Computed values

Crystal, Case, Method, Remark, Result
β-Si3N4 (0001) with surface densities of 6.0 nm⁻² for NH2 and 6.0 nm⁻² for NH, "Ta atom (in a molecule with no bond to the surface; bonded to 4 N) of intact adsorbed Ta(NtBu)(NEt2)3, surface coverage 0.67 nm⁻²", HSE06 ΔSCF on r2SCAN+rVV10 geometries, "its lab check passed, but had no case like this; its calibration, in a metal, may not carry over; less sure for a transition metal in a compound", "core-level Ta 4f7/2 binding energy (from the vacuum level of the adsorbate-free surface, calibrated to one measured line) 28.15 eV"
bare Ta(110) slab, "surface Ta atom (bonded to 10 Ta, and to 2 C and Mo of the adsorbate; level with the adsorbate-free surface's top heavy atom; one of 2 alike) beside intact adsorbed Mo(CO)6, surface coverage 0.81 nm⁻²", PBEsol ΔSCF on r2SCAN+rVV10 geometries, "its lab check passed, but had no case like this", "core-level Ta 4f7/2 binding energy (from the Fermi level, calibrated to one measured line) 22.10 eV; core-level Ta 4f7/2 binding-energy shift (relative to the substrate's own line) 0.54 eV"
clean cubic TaN(100) in a distorted geometry, "surface Ta atom (bonded to 5 N, and to Cl of the adsorbate; 0.6 Å below the adsorbate-free surface's top heavy atom) beside the adsorbed product of the step MoO2Cl2 → MoO2Cl* + Cl*, surface coverage 0.65 nm⁻²", RPBE ΔSCF on r2SCAN+rVV10 geometries, "its lab check passed, but had no case like this; the thin slab distorts; the surface is metastable, as it has a lower form; the program warned about the relaxation's electronic state; the slab is probably too thin, so it may be 0.4 eV off; its calibration, in a metal, may not carry over; the product may have lower forms", "core-level Ta 4f7/2 binding energy (from the Fermi level, calibrated to one measured line) 24.00 eV"
bare monoclinic HfO2(-111), "Ta atom (bonded to 5 N, and to O of the surface) of intact adsorbed Ta(NMe2)5, coverage 0.76 per nm²", PBEsol ΔSCF on r2SCAN+rVV10 geometries, "its lab check passed, but had no case like this; partly dissociated, with a bond stretched by over 18%; its calibration, in a metal, may not carry over; less sure for a transition metal in a compound", "core-level Ta 4f7/2 binding energy (from the vacuum level of the adsorbate-free surface, calibrated to one measured line) 29.86 eV"